compound, symmetry, system, functional, result
(101̄0)-oriented ScHfSi surface, P6₃/mmc, t_film = 4.0 Å, DFT (PBEsol), mean distance to the nearest neighbour 2.746 Å; distance between the film's outermost nuclei 3.351 Å; shortest distance between two atoms 2.688 Å
Pb3SSe2, Immm, "(001) surface, 13.0 Å film", DFT (PBE), mean distance to the nearest neighbour 2.868 Å; distance between the film's outermost nuclei 10.89 Å; shortest distance between two atoms 2.786 Å
(111)-oriented L12 AuPd₃ surface, -, t_film = 6.8 Å, DFT (PBEsol), mean distance to the nearest neighbour 2.762 Å; distance between the film's outermost nuclei 4.678 Å; shortest distance between two atoms 2.759 Å
(111)-oriented L12 CdPt₃ surface, -, t_film = 6.9 Å, DFT (PBEsol), mean distance to the nearest neighbour 2.766 Å; distance between the film's outermost nuclei 5.073 Å; shortest distance between two atoms 2.752 Å
theta-Al2O3, C2/m, "(100) surface, 11.5 Å film", DFT (PBEsol), mean distance to the nearest neighbour 1.798 Å; distance between the film's outermost nuclei 9.657 Å; shortest distance between two atoms 1.762 Å
antimony(III) phosphate, P2₁/m, "2D sheet, N = 2 layers", r2SCAN+D3(BJ), mean distance to the nearest neighbour 1.609 Å; height between the outermost atoms 8.302 Å; mean spacing of the layers 5.120 Å
ordered GeS₀.₅Se₀.₅, Pmc2₁, "2D sheet, N = 3 layers", rVV10, mean distance to the nearest neighbour 2.513 Å; height between the outermost atoms 13.64 Å; mean spacing of the layers 5.499 Å
(001)-oriented ordered Ge₀.₅Si₀.₅O₂ surface, P2/c, t_film = 7.0 Å, DFT (PBE), mean distance to the nearest neighbour 1.724 Å; distance between the film's outermost nuclei 6.619 Å; shortest distance between two atoms 1.652 Å
SnSb, Pmna, "(100) surface, 12.0 Å film", DFT (PBEsol), mean distance to the nearest neighbour 2.976 Å; distance between the film's outermost nuclei 9.073 Å; shortest distance between two atoms 2.943 Å
(112̄0)-oriented MoSiC₂ surface, P6₃mc, t_film = 4.7 Å, DFT (PBE), mean distance to the nearest neighbour 1.870 Å; distance between the film's outermost nuclei 3.259 Å; shortest distance between two atoms 1.810 Å
PbCdTe2, R-3m, "(11-20) surface, 6.5 Å film", DFT-LDA, mean distance to the nearest neighbour 2.891 Å; distance between the film's outermost nuclei 4.537 Å; shortest distance between two atoms 2.774 Å
(101̄1)-oriented Sb₃In₂ surface, P3̄m1, t_film = 7.1 Å, DFT (PBE), mean distance to the nearest neighbour 2.955 Å; distance between the film's outermost nuclei 5.907 Å; shortest distance between two atoms 2.802 Å
(112̄0)-oriented δ-AuSn surface, P6₃/mmc, t_film = 6.5 Å, DFT-LDA, mean distance to the nearest neighbour 2.773 Å; distance between the film's outermost nuclei 4.311 Å; shortest distance between two atoms 2.737 Å
carbon, R3̄m, "2D sheet, N = 2 layers", rVV10, mean distance to the nearest neighbour 1.426 Å
(100)-oriented Ti₂VMoN₂ surface, Imm2, t_film = 6.0 Å, r2SCAN meta-GGA, mean distance to the nearest neighbour 1.974 Å; distance between the film's outermost nuclei 4.425 Å; shortest distance between two atoms 1.846 Å
(100)-oriented Sc₅AlN₆ surface, C2/m, t_film = 4.7 Å, DFT (PBE), mean distance to the nearest neighbour 2.125 Å; distance between the film's outermost nuclei 2.963 Å; shortest distance between two atoms 2.085 Å
(001)-oriented Co₃NiSi₄ surface, P2₁, t_film = 8.9 Å, DFT (PBE), mean distance to the nearest neighbour 2.314 Å; distance between the film's outermost nuclei 7.374 Å; shortest distance between two atoms 2.288 Å
(010)-oriented PtPdSi₂ surface, Pmc2₁, t_film = 11.9 Å, DFT-LDA, mean distance to the nearest neighbour 2.378 Å; distance between the film's outermost nuclei 10.60 Å; shortest distance between two atoms 2.342 Å
(100)-oriented TiNbO₄ surface, I4̄m2, t_film = 5.9 Å, r2SCAN meta-GGA, mean distance to the nearest neighbour 1.902 Å; distance between the film's outermost nuclei 4.536 Å; shortest distance between two atoms 1.802 Å
(100)-oriented ordered Sc₀.₄In₀.₄Al₀.₂N surface, C2/m, t_film = 13.7 Å, r2SCAN meta-GGA, mean distance to the nearest neighbour 2.139 Å; distance between the film's outermost nuclei 12.79 Å; shortest distance between two atoms 1.879 Å
(001)-oriented alpha-molybdenum digermanide surface, -, t_film = 8.5 Å, DFT (PBEsol), mean distance to the nearest neighbour 2.568 Å; distance between the film's outermost nuclei 6.927 Å; shortest distance between two atoms 2.513 Å
(110)-oriented ordered Ta₀.₅Nb₀.₅C surface, P4/mmm, t_film = 8.9 Å, DFT (PBEsol), mean distance to the nearest neighbour 2.127 Å; distance between the film's outermost nuclei 6.760 Å; shortest distance between two atoms 2.041 Å
AuCd3, Pm-3m, "(111) surface, 7.4 Å film", DFT (PBEsol), mean distance to the nearest neighbour 2.971 Å; distance between the film's outermost nuclei 5.264 Å; shortest distance between two atoms 2.959 Å
emplectite (CuBiS₂), -, "(010) surface, t_film = 3.9 Å", DFT (PBEsol), mean distance to the nearest neighbour 2.278 Å; distance between the film's outermost nuclei 2.584 Å; shortest distance between two atoms 2.204 Å
(101̄0)-oriented LaPd₂In surface, P6₃/mmc, t_film = 4.0 Å, DFT (PBEsol), mean distance to the nearest neighbour 2.683 Å; distance between the film's outermost nuclei 2.514 Å; shortest distance between two atoms 2.674 Å
(112̄0)-oriented ordered Mg₀.₅Cd₀.₅Te surface, R3m, t_film = 6.9 Å, DFT (PBEsol), mean distance to the nearest neighbour 2.749 Å; distance between the film's outermost nuclei 4.967 Å; shortest distance between two atoms 2.731 Å
(112̄0)-oriented In₄NP₂As surface, R3m, t_film = 8.2 Å, DFT (PBE), mean distance to the nearest neighbour 2.412 Å; distance between the film's outermost nuclei 7.203 Å; shortest distance between two atoms 2.101 Å
(001)-oriented rock-salt zirconium mononitride surface, Fm3̄m, t_film = 11.4 Å, DFT (PBEsol), mean distance to the nearest neighbour 2.233 Å; distance between the film's outermost nuclei 9.232 Å; shortest distance between two atoms 2.167 Å
(100)-oriented PtNi₃Al₄ surface, Cmmm, t_film = 5.8 Å, DFT (PBEsol), mean distance to the nearest neighbour 2.417 Å; distance between the film's outermost nuclei 5.353 Å; shortest distance between two atoms 2.378 Å
orthorhombic germanium monosulfide, -, "2D sheet, N = 4 layers", rVV10, mean distance to the nearest neighbour 2.477 Å; height between the outermost atoms 18.80 Å; mean spacing of the layers 5.387 Å
(101̄0)-oriented epsilon-tantalum mononitride surface, P6̄2m, t_film = 15.0 Å, DFT (PBEsol), mean distance to the nearest neighbour 2.034 Å; distance between the film's outermost nuclei 13.44 Å; shortest distance between two atoms 1.918 Å
(112̄0)-oriented TlAlPAs surface, P3m1, t_film = 6.2 Å, DFT (PBEsol), mean distance to the nearest neighbour 2.445 Å; distance between the film's outermost nuclei 4.878 Å; shortest distance between two atoms 2.337 Å